DFT results

tungsten-doped monoclinic Hf0.5Zr0.5O2, S.G. P21/c, cation-site fractions 6.25% W and 3.12% compensating vacancies, unstressed, disorder represented by a single Zr15Hf14W2O64 quasirandom cell
functional: DFT-LDA
remark: not checked against measurements
ε∞ (mean): 5.28

indium and niobium co-doped ZrO2, antipolar orthorhombic phase (Pbca), at 6.25% and 6.25% of cation sites, respectively, unstressed, disorder represented by a single Zr28In2Nb2O64 quasirandom cell
functional: HSE06 on r²SCAN+rVV10 geometries
remark: not checked against measurements
ΔE relative to the polar Pca2_1 phase: -3.6 meV per formula unit